{"compound": "SrAg2GaGe", "space_group": "#107", "system": "Pb atom occupying an Ag lattice site, 1 in every 10 substituted", "method": "r2SCAN meta-GGA", "near-Fermi-level density of states (DOS, window half-width ≈ 0.4 eV) [states/eV per atom]": 0.349}
{"compound": "TiNbW2Al12", "space_group": "Pmmm", "system": "neutral W-on-Al antisite (site 1 of 6), 32-atom cell", "method": "r²SCAN+SOC", "near-Fermi-level density of states (DOS, window half-width ≈ 0.4 eV) [states/eV per atom]": 0.320}
{"compound": "Pd2AsTe", "space_group": "#14", "system": "Sb atom occupying an As lattice site, 1 in every 8 substituted", "method": "HSE06 hybrid DFT", "near-Fermi-level density of states (DOS, window half-width ≈ 0.4 eV) [states/eV per atom]": 0.368}
{"compound": "NbMoCo4", "space_group": "#166", "system": "neutral Mo-site vacancy, 36-atom supercell", "method": "DFT (PBEsol)", "near-Fermi-level density of states (DOS, window half-width ≈ 0.4 eV) [states/eV per atom]": 1.380, "spin polarisation in the vicinity of the Fermi level [%]": -1.87, "total magnetic moment per cell [μB]": 1.512, "highest spin moment of any atom [μB]": 0.634}
{"compound": "Ta2Co", "space_group": "I4/mcm", "system": "Bi substituting for Ta, 1 in 16", "method": "BLYP", "near-Fermi-level density of states (DOS, window half-width ≈ 0.4 eV) [states/eV per atom]": 0.951}
{"compound": "Ti5Ta", "space_group": "#189", "system": "vanadium atom occupying a Ta lattice site, 1 in every 6 substituted", "method": "HISS", "near-Fermi-level density of states (DOS, window half-width ≈ 0.4 eV) [states/eV per atom]": 0.827}
{"compound": "Ca5Cu2Cd", "space_group": "#69", "method": "HSE06 hybrid DFT", "near-Fermi-level density of states (DOS, window half-width ≈ 0.4 eV) [states/eV per atom]": 0.560}
{"compound": "HfZr17Zn3N3", "space_group": "P1", "method": "r²SCAN+SOC", "near-Fermi-level density of states (DOS, window half-width ≈ 0.4 eV) [states/eV per atom]": 0.765}
{"compound": "Zr2TiNbN4", "space_group": "#99", "system": "O atom occupying a N lattice site (next to 4 Nb, 1 Ti and 1 Zr), 1 in every 16 substituted", "method": "r2SCAN meta-GGA", "near-Fermi-level density of states (DOS, window half-width ≈ 0.4 eV) [states/eV per atom]": 0.392}
{"compound": "Hf2Zr2CN3", "space_group": "#156", "method": "r2SCAN meta-GGA", "near-Fermi-level density of states (DOS, window half-width ≈ 0.4 eV) [states/eV per atom]": 0.243}
{"compound": "La5YIn6", "space_group": "#12", "system": "neutral La-site vacancy (site 1 of 3), 24-atom supercell", "method": "DFT-LDA", "near-Fermi-level density of states (DOS, window half-width ≈ 0.4 eV) [states/eV per atom]": 0.889}
{"compound": "Ti4Ta3NbC8", "space_group": "#12", "method": "AM05", "near-Fermi-level density of states (DOS, window half-width ≈ 0.4 eV) [states/eV per atom]": 0.306}
{"compound": "CaLaNi4In2", "space_group": "#25", "system": "neutral Ca-site vacancy, 32-atom supercell", "method": "HSE06 hybrid DFT", "near-Fermi-level density of states (DOS, window half-width ≈ 0.4 eV) [states/eV per atom]": 0.528}
{"compound": "cubic BaMoO3", "system": "Si atom occupying a Mo lattice site, 1 in every 8 substituted", "method": "DFT (PBEsol)", "near-Fermi-level density of states (DOS, window half-width ≈ 0.4 eV) [states/eV per atom]": 0.345}
{"compound": "TiAg2Al9", "space_group": "#123", "system": "neutral Ag-site vacancy, 48-atom supercell", "method": "DFT (PBEsol)", "near-Fermi-level density of states (DOS, window half-width ≈ 0.4 eV) [states/eV per atom]": 0.411}
{"compound": "ZrTa2Ir9", "space_group": "#123", "system": "neutral Ir-site vacancy (site 4 of 4), 24-atom supercell", "method": "BEEF-vdW", "near-Fermi-level density of states (DOS, window half-width ≈ 0.4 eV) [states/eV per atom]": 0.645}
{"compound": "Sc3Hf2Sb3", "space_group": "#193", "system": "Ge atom occupying a Sb lattice site, 1 in every 12 substituted", "method": "DFT (PBEsol)", "near-Fermi-level density of states (DOS, window half-width ≈ 0.4 eV) [states/eV per atom]": 0.652}
{"compound": "molybdenum diphosphide (MoP2)", "space_group": "#36", "system": "Ru atom occupying a Mo lattice site, 1 in every 12 substituted", "method": "DFT (PBEsol)", "near-Fermi-level density of states (DOS, window half-width ≈ 0.4 eV) [states/eV per atom]": 0.189}
{"compound": "β′-Mg9Si5", "system": "Mn atom occupying a Si lattice site (site 3 of 3), 1 in every 10 substituted", "method": "TM", "near-Fermi-level density of states (DOS, window half-width ≈ 0.4 eV) [states/eV per atom]": 0.318, "spin polarisation in the vicinity of the Fermi level [%]": -30.97, "total magnetic moment per cell [μB]": 4.105, "highest spin moment of any atom [μB]": 3.742}
{"compound": "TiAgCuAl9", "space_group": "#99", "method": "HSE06 hybrid DFT", "near-Fermi-level density of states (DOS, window half-width ≈ 0.4 eV) [states/eV per atom]": 0.343}
{"compound": "Pt3Ag3Te8", "space_group": "#166", "method": "HSE06 hybrid DFT", "near-Fermi-level density of states (DOS, window half-width ≈ 0.4 eV) [states/eV per atom]": 0.373}
{"compound": "ZrTi2Fe3", "space_group": "P4/mmm", "system": "neutral Fe vacancy (next to 6 Fe, 4 Ti and 4 Zr), 54-atom cell", "method": "r²SCAN+rVV10", "remark": "doubtful", "near-Fermi-level density of states (DOS, window half-width ≈ 0.4 eV) [states/eV per atom]": 0.348}
{"compound": "Sr2PdIn2Sn4", "space_group": "I4/mmm", "system": "neutral Pd interstitial, 36-atom cell", "method": "DFT (PBEsol)", "near-Fermi-level density of states (DOS, window half-width ≈ 0.4 eV) [states/eV per atom]": 0.462}
{"compound": "Zr3In2Al", "space_group": "#123", "system": "Sn atom occupying an Al lattice site, 1 in every 4 substituted", "method": "r²SCAN+SOC", "near-Fermi-level density of states (DOS, window half-width ≈ 0.4 eV) [states/eV per atom]": 0.601}